{"compound": "Pt7Ge", "space_group": "Fm-3m, #225", "system": "neutral vacant Pt site (next to 2 Ge and 10 Pt), 32-atom cell", "method": "rVV10", "average DOS within approximately ±0.4 eV of the Fermi level [states/eV per atom]": 0.930}
{"compound": "ZrAu3Al2", "space_group": "P63/mmc, #194", "method": "r2SCAN-L", "average DOS within approximately ±0.4 eV of the Fermi level [states/eV per atom]": 0.430}
{"compound": "GeSiC", "space_group": "P-3m1, #164", "system": "neutral antisite Si on the Ge sublattice, 24-atom cell", "method": "vdW-DF-cx", "average DOS within approximately ±0.4 eV of the Fermi level [states/eV per atom]": 0.109}
{"compound": "ScRh2Si", "space_group": "I4/mmm", "system": "neutral Sc-on-Rh antisite, 32-atom cell", "method": "SCAN+rVV10", "average DOS within approximately ±0.4 eV of the Fermi level [states/eV per atom]": 0.359}
{"compound": "TiSnPt2Se8", "space_group": "P3m1, #156", "system": "substitutional Ga on the Sn site, 1 in 4", "method": "r2SCAN+D3(BJ)", "average DOS within approximately ±0.4 eV of the Fermi level [states/eV per atom]": 0.258}
{"compound": "Ru5Rh7", "space_group": "P2/m, #10", "system": "neutral He interstitial, 24-atom cell", "method": "HISS", "average DOS within approximately ±0.4 eV of the Fermi level [states/eV per atom]": 0.669}
{"compound": "HfNi4Al3", "space_group": "R-3m, #166", "system": "substitutional Si on the Al site (8-fold site), 1 in 12", "method": "SOGGA", "average DOS within approximately ±0.4 eV of the Fermi level [states/eV per atom]": 0.550}
{"compound": "TaMoS2Se2", "space_group": "P2/m, #10", "method": "N12", "average DOS within approximately ±0.4 eV of the Fermi level [states/eV per atom]": 0.519}
{"compound": "B4AlSbP2As2", "space_group": "Imm2, #44", "method": "PBEsol", "average DOS within approximately ±0.4 eV of the Fermi level [states/eV per atom]": 0.120}
{"compound": "MgY2AlN", "space_group": "P4/mmm, #123", "method": "r2SCAN+SOC", "average DOS within approximately ±0.4 eV of the Fermi level [states/eV per atom]": 0.178}
{"compound": "BaTi4O6", "space_group": "P4/mmm, #123", "system": "neutral vacant O site (4-fold site), 33-atom cell", "method": "r2SCAN+D3(BJ)-ATM", "average DOS within approximately ±0.4 eV of the Fermi level [states/eV per atom]": 0.510}
{"compound": "Pd8AuSn2", "space_group": "Immm, #71", "method": "r2SCAN", "average DOS within approximately ±0.4 eV of the Fermi level [states/eV per atom]": 0.397}
{"compound": "Si4C", "space_group": "I41/amd", "method": "LDA", "average DOS within approximately ±0.4 eV of the Fermi level [states/eV per atom]": 0.114}
{"compound": "Hf2Pt9Zn", "space_group": "P4/mmm, #123", "system": "substitutional Zr on the Hf site, 1 in 8", "method": "SCAN+rVV10", "average DOS within approximately ±0.4 eV of the Fermi level [states/eV per atom]": 0.455}
{"compound": "WMoSi4C6", "space_group": "P3m1, #156", "system": "neutral vacant C site (site 5 of 6), 48-atom cell", "method": "HISS", "average DOS within approximately ±0.4 eV of the Fermi level [states/eV per atom]": 0.191}
{"compound": "TiTa2NbC4", "space_group": "P4/mmm", "system": "neutral Nb-on-Ti antisite, 32-atom cell", "method": "vdW-DF-cx", "average DOS within approximately ±0.4 eV of the Fermi level [states/eV per atom]": 0.327}